* beta-Si3N4 (P6_3/m, #176), Si–Si defect pair (Si_N–Si_N), charge -1, spin 1/2, on the N site with 3 Si at a mean 1.73 Å and the N site with 3 Si at a mean 1.73 Å, about C1 symmetry, nucleus: Si with 4 N at 1.73 to 1.74 Å, 5.29 Å from the atom with the most spin: DD-PBE0 on HSE06 geometries (remark: this charge is never the stable one; the isotropic part lacks core polarization) isotropic ²⁹Si hyperfine coupling a -32.0 MHz, axial ²⁹Si hyperfine coupling b (A∥ = a + 2b) -1.72 MHz
* 4H-SiC, P–Sc defect pair (P_C–Sc_Si), 4H polytype, charge +1, spin 1/2, on the quasi-cubic site of C and the quasi-cubic site of Si, about Cs symmetry, nucleus: Si with 4 C at 1.84 to 1.94 Å, 1.91 Å from the atom with the most spin: DD-PBE0 on HSE06 geometries (remark: the isotropic part lacks core polarization) isotropic ²⁹Si hyperfine coupling a 18.3 MHz, axial ²⁹Si hyperfine coupling b (A∥ = a + 2b) 0.55 MHz
* diamond cubic Si (Fd-3m), Te on Si's site next to interstitial O, charge +1, spin 1/2, about Cs symmetry, nucleus: Si with 3 Si at 2.33 to 2.34 Å and 1 Te at 2.58 Å, 4.44 Å from the atom with the most spin: HSE06 (remark: probably depends on the cell's size; the isotropic part lacks core polarization) isotropic ²⁹Si hyperfine coupling a -7.79 MHz, axial ²⁹Si hyperfine coupling b (A∥ = a + 2b) -7.13 MHz
* quartz (SiO2) (P3_221, #154), Ge–Cu defect pair (Ge_Si–Cu_i), charge 0, spin 1/2, about C1 symmetry, nucleus: Si with 4 O at 1.61 to 1.62 Å, 2.78 Å from the atom with the most spin: r2SCAN on HSE06 geometries (remark: this charge is never the stable one; the isotropic part lacks core polarization) isotropic ²⁹Si hyperfine coupling a -3.88 MHz, axial ²⁹Si hyperfine coupling b (A∥ = a + 2b) -1.81 MHz